Simulation summary

orthorhombic barium metasilicate, H in an interstitial position | derived from HSE06, and from the study of a defect (r2SCAN, against HSE06's band edges) | defect formation energy of hydrogen in the +1 charge state at the hydrogen donor transition level: 1.99 eV